r²SCAN on HSE06 geometries gives Ge on Al's site next to a vacancy of O in alpha-Al2O3 (R-3c) (charge -2, spin 1/2, about C1 symmetry, nucleus: Al with 5 O at 1.78 to 2.19 Å, 2.36 Å from the atom with the most spin) a ²⁷Al C_Q of -12.9 MHz and a local spin population from Voronoi analysis of 0.054 electrons.